Li2W3O9 (P-3m1) was studied in PET-OMAD-S (machine-learned potential), where its mean atomic volume equals 12.2 A^3/atom.
delafossite CuYO2 (R-3m) was studied in DFT (PBEsol), where its mean atomic volume equals 15.1 A^3/atom.